Simulation summary

When a two-dimensional structure of WMoS2Te2 [No. 10] (2 monolayers) is calculated with HSE06+D3, the cleavage energy is 0.36 J m⁻².
We ran rVV10 on a sheet of GeBiGaTe4 [C2/m] (1 layer) (remark: doubtful: the cells may differ in a second way, such as a distortion that only some of them made, so their differences needn't come from the stated change) and found that its cleavage energy is 0.43 J m⁻².
When a two-dimensional structure of Sn4PtS3Se7 [No. 8] (1-layer) is calculated with rVV10, the cleavage energy is 0.40 J m⁻².
We ran rVV10 on a two-dimensional structure of Ta2Te2Se [No. 12] (1-layer) and found that its cleavage energy is 0.48 J m⁻².
We ran r²SCAN+D4 on a sheet of gray As [R-3m] (4 layers) and found that its cleavage energy is 0.43 J m⁻².
When a two-dimensional structure of CdAt2 [No. 166] (1-layer) is calculated with rVV10, the cleavage energy is 0.29 J m⁻².
When a two-dimensional structure of bismuth diselenide (BiSe2) [No. 12] (3 monolayers) is calculated with r²SCAN+D3(BJ), the cleavage energy is 0.51 J m⁻².
When a two-dimensional structure of MgSnSi2O6 [No. 146] (2 monolayers) is calculated with r²SCAN+D3(BJ), the cleavage energy is 0.36 J m⁻².